DFT results

Calculations on H at an interstitial site in amorphous In-Ga-Zn oxide (In:Ga:Zn = 2:1:3 at. ratio) (sample #7, 162 atoms) with HSE06 (relaxed in HSE06) + transition-state theory with r2SCAN prefactors (remark: a learned potential made the glass; the activation energy is too high, to judge by measurements) yield a log10 of the effective defect diffusivity in cm²/s at 100 °C, Fermi level at the conduction band minimum, including trapping at charge -1 of -17.1, a log10 of the effective defect diffusivity in cm²/s at 200 °C, Fermi level at the conduction band minimum, including trapping at charge -1 of -13.9, a log10 of the effective defect diffusivity in cm²/s at 300 °C, Fermi level at the conduction band minimum, including trapping at charge -1 of -11.8 and a log10 of the effective defect diffusivity in cm²/s at 400 °C, Fermi level at the conduction band minimum, including trapping at charge -1 of -10.3.

With r2SCAN + transition-state theory, we obtain for interstitial H in amorphous In2O3 (in cells of 150 atoms) (sample #2, 150 atoms) (remark: a learned potential made the glass; the activation energy is too high, to judge by measurements on In-Ga-Zn oxides) a defect diffusivity at 100 °C in charge state +1, as log10(D in cm²/s) of -20.8, a defect diffusivity at 200 °C in charge state +1, as log10(D in cm²/s) of -16.8, a defect diffusivity at 300 °C in charge state +1, as log10(D in cm²/s) of -14.1 and a defect diffusivity at 400 °C in charge state +1, as log10(D in cm²/s) of -12.3.

Calculations on H_i in a-Ga-Zn-O (Ga:Zn = 1:2) (sample-averaged value) with HSE06 (relaxed in HSE06) + transition-state theory with r2SCAN prefactors (remark: a learned potential made the glass; the activation energy is too high, to judge by measurements) yield a defect diffusivity at 100 °C in charge state +1, as log10(D in cm²/s) of -18.9 and a defect diffusivity at 200 °C in charge state +1, as log10(D in cm²/s) of -15.2.

Calculations on interstitial H in loosely packed, low-density amorphous InGaZnO₄ (5.53 g/cm³) (sample #6, 168 atoms) with HISS + transition-state theory with r2SCAN prefactors (remark: a learned potential made the glass; the activation energy is too high, to judge by measurements) yield a log10 of the effective defect diffusivity in cm²/s at 100 °C, Fermi level at the conduction band minimum, including trapping at charge -1 of -20.0.